Simulation summary

1. Si3Ge2Sn [I-4m2], neutral vacancy on the Sn sublattice (VSn), supercell size: 30 atoms: DFT-HSE06 calculated gap between filled and empty levels 0.128 eV
2. AlIn3As2Sb2 [P1], neutral vacancy on the In sublattice (VIn) (site 1 of 3), supercell size: 32 atoms: BLYP calculated gap between filled and empty levels 0.000 eV
3. Ag2CaSrAs2 [P-3m1], neutral As self-interstitial (As_i), supercell size: 24 atoms: DFT-r2SCAN calculated gap between filled and empty levels 0.000 eV, calculated widest gap near the Fermi level 0.207 eV
4. ordered InSe0.75S0.25 [Pm]: rVV10 calculated gap between filled and empty levels 0.018 eV
5. Ag6SiSO8 [I4_1/amd], Au dopant on an Ag site (AuAg) (4-fold site), 1 out of 12: rSCAN (remark: doubtful: the k-points may have missed a band edge, or a crossing of bands) calculated gap between filled and empty levels 0.105 eV
6. ordered Cd0.25Hg0.75Te [P-4m2], Zn dopant on a Hg site (ZnHg) (site 2 of 2), 1 out of 12: DFT-r2SCAN calculated gap between filled and empty levels 0.000 eV
7. GdTaO4 [P2/c], Mo substituting for Ta, 12.5% Mo: HISS calculated gap between filled and empty levels 3.262 eV, net spin moment of the cell 57 μB, largest spin moment on one atom 6.939 μB
8. InS [Pnnm], Ti substituting for In, 25% Ti: DFT-HSE06 calculated gap between filled and empty levels 0.889 eV, net spin moment of the cell 1 μB, largest spin moment on one atom 0.871 μB
9. Ag2PdF6 [P-31m], neutral Pd on the Ag site (PdAg), supercell size: 27 atoms: DFT (LDA) calculated gap between filled and empty levels 0.000 eV
10. NiRbBr3 [P6_3/mmc], neutral F interstitial (F_i), supercell size: 30 atoms: DFT-PBEsol (remark: not the ground state) calculated gap between filled and empty levels 0.000 eV
11. Bi2Au4LaBa9 [P1], close dopant pair: DFT-HSE06 calculated gap between filled and empty levels 0.000 eV
12. ScVP2O8 [C2/m]: DFT-HSE06 calculated gap between filled and empty levels 3.392 eV, largest spin moment on one atom 1.638 μB
13. Ti3SnO7 [P2_1/m], Tl dopant on a Sn site (TlSn), 1 out of 4: DFT-PBEsol calculated gap between filled and empty levels 0.201 eV
14. SnAg2BaSe3Te [P1]: DFT-r2SCAN calculated gap between filled and empty levels 0.524 eV
15. ordered CdS0.5Se0.5 [P-1], neutral vacancy on the Se sublattice (VSe) (site 2 of 2), supercell size: 36 atoms: WC calculated gap between filled and empty levels 0.000 eV
16. In4NAs3 [P2_1], Fe dopant on an In site (FeIn) (site 2 of 4), 1 out of 16: DFT-r2SCAN (remark: doubtful: the moment doesn't fit the electron count, so bands are partly filled on this k-mesh) calculated gap between filled and empty levels 0.000 eV
17. TiHfGe2O8 [P2], Ga dopant on a Ge site (GaGe) (site 1 of 2), 1 out of 8: DFT-HSE06 calculated gap between filled and empty levels 0.000 eV
18. ferropseudobrookite (Ti2FeO5), neutral vacancy on the O sublattice (VO) (next to 2 Fe and 2 Ti), supercell size: 48 atoms: DFT-HSE06 calculated gap between filled and empty levels 0.219 eV, net spin moment of the cell 22 μB, largest spin moment on one atom 3.533 μB
19. AlIn4P2As3 [Cm], neutral vacancy on the In sublattice (VIn) (site 1 of 4), supercell size: 30 atoms: DFT-r2SCAN (remark: doubtful: the moment doesn't fit the electron count, so bands are partly filled on this k-mesh) calculated gap between filled and empty levels 0.000 eV
20. AlWO4 [C2/m], Ge dopant on an Al site (GeAl), 1 out of 6: DFT-HSE06 calculated gap between filled and empty levels 1.083 eV, largest spin moment on one atom 0.244 μB
21. TiCu3LiTe4 [P-43m], Cd dopant on a Li site (CdLi), 1 out of 4: HISS calculated gap between filled and empty levels 0.765 eV, net spin moment of the cell 1 μB, largest spin moment on one atom 0.367 μB
22. IrRb2CsO4 [I-4m2], F dopant on an O site (FO), 1 out of 16: DFT-HSE06 calculated gap between filled and empty levels 1.225 eV, net spin moment of the cell 7 μB, largest spin moment on one atom 0.805 μB
23. In4NP2As [Pm], neutral In vacancy (site 1 of 4), 32-atom cell: DFT-r2SCAN calculated gap between filled and empty levels 0.000 eV
24. In2SSeTe, neutral Se-on-Te antisite in a sheet, 35-atom cell: DFT-HSE06 calculated gap between filled and empty levels 0.131 eV
25. Zr3Au2Al [Fd-3m]: DFT-PBEsol calculated gap between filled and empty levels 0.000 eV
26. Ga2InN2As [P3m1], neutral vacancy on the Ga sublattice (VGa) (next to 4 As), supercell size: 48 atoms: DFT-HSE06 calculated gap between filled and empty levels 0.000 eV
27. AgIn3P2Te2 [P-4m2], Ge substituting for P, 25% Ge: MS-PBEl calculated gap between filled and empty levels 0.000 eV
28. SnGe3Si3 [Cm], Al dopant on a Si site (AlSi) (site 5 of 6), 1 out of 18: DFT-r2SCAN calculated gap between filled and empty levels 0.000 eV
29. V2FeAg2RbO8 [P-3], neutral vanadium on the Ag site, supercell size: 42 atoms: DFT-HSE06 (remark: not the ground state) calculated gap between filled and empty levels 0.593 eV, net spin moment of the cell 15 μB, largest spin moment on one atom 4.180 μB
30. HgCd3Se2Te2 [Amm2]: DFT-PBEsol calculated gap between filled and empty levels 0.000 eV
31. CuSiO3 [Pmma]: r2SCAN0 (remark: not the ground state) calculated gap between filled and empty levels 5.402 eV, largest spin moment on one atom 0.782 μB
32. LiBr [F-43m], S substituting for Br, 1 in 27: DD-r2SCANH calculated gap between filled and empty levels 4.120 eV, net spin moment of the cell 1 μB, largest spin moment on one atom 0.511 μB